Within r2SCAN+D3(BJ), a neutral S vacancy (site 6 of 6) in ScTaS6 (space group Pm) (32-atom cell, from the pure elements) is found to have a ΔE_f of 3.26 eV.
The (100) surface of rutile GeO2 (space group P42/mnm) (11.2 Å film) was studied in DFT (LDA), where its EA equals 6.24 eV.
Within DFT-PBEsol, Ga5AlAs3Sb3 (space group #146) is found to have a unit cell dimension a of 7.203 Å and a cell length c of 20.60 Å.
Within DFT (LDA), Cd4STe2Se (space group Pmm2) is found to have an average electron effective mass of 0.05 m_0.
Within PET-OMat-S (machine-learned potential), the (11-20) surface of Cd3Se2Te (space group P3m1) (4.5 Å film) is found to have a surface energy σ of 0.18 J/m².
Within PET-OMat-S (machine-learned potential), the (110) facet of NiCuZn2 (space group #47) (8.3 Å film) is found to have a surface energy σ of 1.22 J/m².
Within PBEsol+D3(BJ), ordered Na0.75Li1.25O (space group #215) is found to have a volume per atom of 10.2 Å3/atom.
Within DFT-PBEsol, Hf2SnPbSi4O16 (space group #44) is found to have a hole eff. mass (directional harmonic avg.) of 1.904 m_0.